First-principles data

With r2SCAN+rVV10, we obtain for Lu(OH)2Cl (Pnma) (T = 300 K) a phonon frequency below which 50% of the heat is carried of 54 cm⁻¹ and a phonon frequency below which 90% of the heat is carried of 159 cm⁻¹.
With r2SCAN+rVV10, we obtain for KPrSiSe4 (P21) (T = 600 K) a phonon frequency below which 50% of the heat is carried of 26 cm⁻¹ and a phonon frequency below which 90% of the heat is carried of 133 cm⁻¹.
With r2SCAN+U, we obtain for CoP2O6 (C2/c) (at 600 K) a phonon frequency below which 50% of the heat is carried of 101 cm⁻¹ and a phonon frequency below which 90% of the heat is carried of 705 cm⁻¹.
Calculations on GaCr5Se8 (F-43m) (T = 300 K) with DFT-r2SCAN yield a phonon frequency below which 50% of the heat is carried of 45 cm⁻¹ and a phonon frequency below which 90% of the heat is carried of 103 cm⁻¹.
With DFT-r2SCAN, we obtain for Cu2Al3 (P-3m1) (T = 300 K) a phonon frequency below which 50% of the heat is carried of 81 cm⁻¹ and a phonon frequency below which 90% of the heat is carried of 149 cm⁻¹.
With r2SCAN+rVV10, we obtain for MgSe (R3m) (at 300 K) a phonon frequency below which 50% of the heat is carried of 58 cm⁻¹ and a phonon frequency below which 90% of the heat is carried of 104 cm⁻¹.
Calculations on Na4SnSe4 (P-421c) (at 300 K) with r2SCAN+rVV10 yield a phonon frequency below which 50% of the heat is carried of 28 cm⁻¹ and a phonon frequency below which 90% of the heat is carried of 89 cm⁻¹.
Calculations on MgZn2P2 (P-3m1) (T = 300 K) with DFT-r2SCAN yield a phonon frequency below which 50% of the heat is carried of 64 cm⁻¹ and a phonon frequency below which 90% of the heat is carried of 128 cm⁻¹.